Computed values

MnSe in P-3m1
functional: rev-vdW-DF2+SOC
remark: not the ground state
DOS near E_F (about ±0.2 eV): 0.809 states/eV per atom
largest on-site spin moment: 2.320 Bohr magnetons
maximum absolute local orbital moment: 0.025 Bohr magnetons

B2 PdAl in Pm-3m, in the unit cell of PdGa
functional: MS2
DOS near E_F (about ±0.2 eV): 0.318 states/eV per atom
mean Fermi speed: 9.811 10⁵ m/s

Ir₇Hg in Fm-3m
functional: PBEsol
remark: doubtful
DOS near E_F (about ±0.2 eV): 1.043 states/eV per atom

MgPt4Ga3 in R-3m, at 8 GPa
functional: PBEsol
DOS near E_F (about ±0.2 eV): 0.287 states/eV per atom

PdAu in R-3m, (11-20) biaxial strain, ε = -1.5%
functional: r2SCAN
DOS near E_F (about ±0.2 eV): 0.641 states/eV per atom
mean Fermi speed: 5.053 10⁵ m/s
energy difference ΔE with respect to the unstrained lattice: 4.964 meV per atom
mean in-plane stress (negative in compression): -3.293 GPa

Sn₃Te₄ in R-3m, in the unit cell of Pt₃Te₄
functional: r2SCAN
DOS near E_F (about ±0.2 eV): 0.277 states/eV per atom

Zr₄CrFe₃ in P4/mmm
functional: r2SCAN
remark: doubtful: the cell isn't fully relaxed
DOS near E_F (about ±0.2 eV): 0.873 states/eV per atom
spin polarization around the Fermi energy: -34.55 %
largest on-site spin moment: 2.669 Bohr magnetons

V₄CrMn in P4/mmm, (100) biaxial strain, ε = -1.2%
functional: LDA
DOS near E_F (about ±0.2 eV): 0.786 states/eV per atom
energy difference ΔE with respect to the unstrained lattice: 4.171 meV per atom
mean in-plane stress (negative in compression): -5.418 GPa

Zn2SnSiBi4 in I-4
functional: WC
DOS near E_F (about ±0.2 eV): 0.078 states/eV per atom

UCo₄Sn in F-43m, uniaxial strain ε = +0.5% along [111]
functional: r²SCAN+SOC
DOS near E_F (about ±0.2 eV): 1.083 states/eV per atom

HfPd₇ in Fm-3m, at 3 GPa
functional: r2SCAN
DOS near E_F (about ±0.2 eV): 0.795 states/eV per atom
Hill-averaged shear modulus G_H: 68.25 GPa
E_VRH: 184.4 GPa
elastic stiffness c11: 253.8 GPa
elastic stiffness c12: 181.6 GPa
elastic stiffness c44: 104.3 GPa

YbGa₂Al₂ in I4/mmm
functional: WC
DOS near E_F (about ±0.2 eV): 0.439 states/eV per atom

TiNb₂Mo₃ in Cmmm
functional: r2SCAN
DOS near E_F (about ±0.2 eV): 1.045 states/eV per atom

TiNb₂Mn₃ in P4/mmm, uniaxial strain ε = +1.2% along [001]
functional: PBEsol
remark: doubtful: the average over energy may be far from the value at the Fermi level itself, and can even change the other way
DOS near E_F (about ±0.2 eV): 0.768 states/eV per atom

Pt₄Ni₅ in I4/mmm
functional: r2SCAN
DOS near E_F (about ±0.2 eV): 1.176 states/eV per atom
spin polarization around the Fermi energy: -70.97 %
largest on-site spin moment: 0.923 Bohr magnetons

TiMnS₈ in P422
functional: LDA
DOS near E_F (about ±0.2 eV): 0.296 states/eV per atom
Hill-averaged shear modulus G_H: 51.63 GPa
E_VRH: 128.7 GPa
elastic stiffness c11: 190.1 GPa
elastic stiffness c12: 53.82 GPa
elastic stiffness c13: 21.91 GPa

Mn₃Al₂Sn in Cmmm
functional: LDA
DOS near E_F (about ±0.2 eV): 0.568 states/eV per atom
spin polarization around the Fermi energy: -36.11 %
largest on-site spin moment: 2.646 Bohr magnetons

CdSn4Se5 in I4/mmm
functional: TPSS
DOS near E_F (about ±0.2 eV): 0.044 states/eV per atom

Co2AlSn2 in P-3m1, +2% biaxial strain in the (10-10) plane
functional: r2SCAN
DOS near E_F (about ±0.2 eV): 0.341 states/eV per atom
energy difference ΔE with respect to the unstrained lattice: 9.682 meV per atom
mean in-plane stress (negative in compression): 4.803 GPa

NbCo₃Ge₂ in P4/mmm
functional: WC
DOS near E_F (about ±0.2 eV): 0.727 states/eV per atom
spin polarization around the Fermi energy: 6.61 %
largest on-site spin moment: 0.424 Bohr magnetons
magnetocrystalline anisotropy energy (positive for an easy axis): -0.003 meV per atom
magnetocrystalline anisotropy energy per unit volume (positive values favor an easy axis): -0.044 MJ/m³
orbital magnetic moment of the most magnetic element: 0.020 Bohr magnetons

RhCuSn3 in I4mm, on the lattice of RhCuAl3
functional: LDA
DOS near E_F (about ±0.2 eV): 0.462 states/eV per atom

Hf2SnO in Fdd2
functional: MS-PBEl
DOS near E_F (about ±0.2 eV): 0.273 states/eV per atom

Y₂Ag in P-62m
functional: SCAN+rVV10
DOS near E_F (about ±0.2 eV): 0.666 states/eV per atom

BaBiO₃ in Pm-3m, at 16 GPa
functional: mBEEF
DOS near E_F (about ±0.2 eV): 0.137 states/eV per atom